First-principles data

Compound; Space group; Theory; Magnetic moment per atom [Bohr magnetons per atom]
FeLiF4; R-3; r2SCAN meta-GGA; 0.00